Within rev-vdW-DF2//PBE0-D3(BJ), the gas-phase reaction cyclo[CH2CH2CH2CH2CH2CH2CHCH] → cyclo[CH2CH2CH2CH2CHCHCHCH] + H2 (remark: not checked against measurements) is found to have a Δ$_{r}$H(298 K) of 75.6 kJ/mol.